PBEsol predicts that diffusion of the pair of substitutional S and a vacancy on Ir sites along the Σ3 (111)[1-10] symmetric tilt grain boundary in CsCl-type IrAl (remark: not checked against measurements) has an E_seg relative to the same defect in bulk IrAl (negative = bound) of -1.48 eV.